DFT results

r²SCAN+rVV10 predicts that BeAl2SiN4 (#7) has a crystal density of 3.28 g/cm3, an energy relative to the most stable decomposition products of 20 meV/atom and a cohesive energy of 5.97 eV/atom.